rVV10 run on niobium vanadium oxide NbV3O10 [Pm, monoclinic] finished: directionally averaged hole effective mass (harmonic mean) = 2.693 m_0, frequency of the highest optical mode at Γ in the computed cell = 1040 cm-1
r²SCAN run on rubidium potassium thallium bromide RbK2TlBr4 [P2/m, monoclinic], +2.4% biaxial strain parallel to (001) finished: strain energy = 2.410 meV atom⁻¹, avg. in-plane stress (+ = tension) = 0.419 GPa
HSE06 run on niggliite (PtSn), +1.6% biaxial strain parallel to (11-20) finished: lowest q = 0 optical phonon frequency ν_opt (minus sign if imaginary) = 75.30 cm-1
PBEsol+U run on LiNbO3-type ZnTiO3 finished: calculated E_g = 3.30 eV [lab value: ZnTiO3 (R-3): band gap 3.06 eV]